Calculated properties

| Compound | Space group | Case | Theory | Remark | Result |
|---|---|---|---|---|---|
| the aqueous cleavage of the Si-N bond of Si(OH)3-NH2 (a cluster model of silicon nitride) by acid hydrolysis with H3O⁺ | - | 3 further explicit waters, etchant at 1 mol/L, associative path | PBE0-D3(BJ)/SMD//B3LYP-D4 | this method missed its lab check; ωB97M-V's Si-N barriers are far below those from measured etch rates | Gibbs energy barrier at 25 °C (largest rise from the reactants or any minimum reached first) 29.0 kJ/mol; log10 of the Eyring rate per bond in s⁻¹ (25 °C, 1 mol/L of etchant) 7.7 |
| a-InZnO (In:Zn = 1:3) | - | Zn atom (bonded to 4 O; 2.65 Å from the defect) at interstitial H (charge -1; as H on metal; nearest metals Zn at 1.7 Å, Zn at 1.7 Å, Zn at 2.6 Å, Zn at 2.6 Å and Zn at 2.7 Å) | r2SCAN | not checked against measurements; a learned potential made the glass; usually not the lowest form at this charge; without the cell's charged background, about 0.2 eV higher per unit of positive charge; with the core hole its sign may differ | initial-state Zn 1s binding-energy shift (relative to its element's mean in the defect-free film) -0.41 eV; initial-state Zn 1s binding-energy shift (relative to the same atom without the defect) -0.04 eV |
| otherwise H-covered Si(001)-2×1 | - | band of the wag of GeH2 bonded to two Si (mixed with the twist of GeH2 bonded to two Si; one mode per cell) at the reacting site before the step Cl* + H* → HCl(g) (with one atom from each of two neighbouring top atoms that aren't dimerised (SiH-Cl and GeH-H); each site atom also has an outer H), 2.4 nm² cell | r2SCAN+rVV10 | - | harmonic wavenumber 590 cm-1; harmonic wavenumber with D in place of H 423 cm-1 |
| wurtzite-structure AlN containing 8.33 at.% magnesium and 8.33 at.% titanium relative to total cations | - | (0001) film, in-plane biaxial strain +3%, a single quasi-random Al$_{40}$Mg$_{4}$Ti$_{4}$N$_{48}$ configuration | LDA | the same calculation in r2SCAN+rVV10 missed its lab check | electromechanical coupling kt² 28.5 % |
| F at the Σ11 (113) symmetric tilt boundary about [1-10] in fcc Cu | - | on Cu sites, solute coverage 3.14 atoms/nm² | LAK + Landauer transport | the same calculation in r2SCAN missed its lab check on pure metals' clean boundaries; may not be converged | specific resistance added to the clean boundary's 0.319 fΩ m²; specific resistance 0.386 fΩ m²; mean electron reflection probability 30.4 %; Landauer conductance per area 0.7880 ×10¹⁵ S/m² |
| Cl transfer from TiCpCl3* to AlH(CH$_{3}$)$_{2}$* giving TiCpCl2* and AlH(CH$_{3}$)$_{2}$Cl* on Al-terminated γ-TiAl(110) | - | - | rev-vdW-DF2 | this method missed its lab check; DFT didn't follow the whole path | activation barrier from the separately adsorbed reactants 0.42 eV |
| Si$_{4}$O$_{5}$N$_{2}$ on (001)-oriented Si | - | Si atom (bonded to 4 Si at 2.34 to 2.58 Å; 0.7 Å from the defect's centre; 4.5 Å into the Si from the interface) at a Si vacancy (charge -1; spin moment 1 μB; 5.1 Å into the Si from the interface) in a stack | PBEsol ΔSCF on HSE06 geometries | atoms' shifts narrowly missed their lab check; one small model of the interface; the mean of any spin-split line; atoms move off their sites; the defect has rebonded away from its first site; includes a move of the unpaired electrons, which photoemission may not show; the frozen core made Si's shifts 12% too large in test molecules | core-level Si 2p binding-energy shift (relative to the same atom without the defect) 0.04 eV |
| gas-phase reaction SbMe2(iPr) → SbMe2 + iPr | - | - | PBE0-D3(BJ) | - | bond dissociation enthalpy at 298 K 213.0 kJ/mol; reaction entropy at 298 K and 1 bar 191 J/(mol K) |
| substitutional Sn on the S site in freestanding 1T-HfS$_{2}$ monolayer | - | - | dielectric-dependent range-separated hybrid r2SCAN | a further charge may be stable; a charge is only barely stable | most stable charge with Fermi level in mid gap 2 e; highest stable charge 2 e; lowest stable charge -2 e |
| gas-phase dissociative ionization e⁻ + Ir(C5Me5)(C2H4) → Ir(C5Me5) + C2H4⁺ + 2 e⁻ | - | - | B2GP-PLYP-D3(BJ)//ωB97X-D3(BJ) | not checked against measurements; a ground state's spin is unsure | thermochemical threshold energy at 0 K 13.47 eV |
| CoSi$_{2}$ (cobalt silicide) | No. 225 | tin dopant on a cobalt site (Sn$_{\mathrm{Co}}$), chemical potentials bounded by the elemental phases or spontaneous vacancy formation, competing compounds not considered | RPBE on r2SCAN geometries | not checked against measurements | solution energy (Co-rich, Sn from bulk Sn) 3.82 eV; solution energy (Si-rich, Sn from bulk Sn) 2.58 eV |
| YAG (Y$_{3}$Al$_{5}$O$_{12}$) | - | sodium dopant on an aluminum site (Na$_{\mathrm{Al}}$), site 16a, first shell 6 × O at 1.92 Å on average, μ$_{i}$ = μ$_{i}$(elemental) | HSE06 | a lower state may be missing; not checked against measurements | formation energy with Fermi level in mid gap 5.98 eV; most stable charge with Fermi level in mid gap -2 e; formation energy with Fermi level at valence band top (charge -2) 12.27 eV |
| bond cleavage in SiCl$_{3}$CH$_{3}$* yielding CH$_{3}$* and SiCl$_{3}$* on a hexagonal MoSi$_{2}$(10-11) surface terminated by Si atoms | - | - | rev-vdW-DF2 | this method missed its lab check | activation barrier from the adsorbed reactant 2.14 eV; energy of the transition state relative to the gas-phase reactant 1.67 eV |
| AlH(CH$_{3}$)$_{2}$ + NiCl$_{2}$ → AlH(CH$_{3}$)$_{2}$Cl + NiCl reaction with all species adsorbed on Al/Ni-terminated NiAl(110) | - | - | RPBE//rev-vdW-DF2 | this method puts whole depositions too far uphill | reaction energy (each species adsorbed separately) 0.38 eV |
| AlMe3 adsorbed on GaN(0001), with three Cl for every four top Ga atoms | - | coverage 0.95 per nm², intact | r2SCAN+rVV10 | not checked against measurements; the slab has an unscreened polarization field; at best metastable, as a reacted form is lower in r2SCAN+rVV10; a bond of the surface opens | adsorption energy (against half a free Al2Me6 molecule) -0.38 eV |
| an O vacancy near the interface of SiO2 on Si3N4 | - | 1.4 Å into the amorphous SiO2 from interface 2, at a site bonded to 2 Si | HISS | one site in one model; a metastable level in HSE06; the defect moves or rebonds away from this site; the same calculation in HSE06 missed its lab check | transition level above valence band of amorphous Si3N4 (+1/0) 0.56 eV |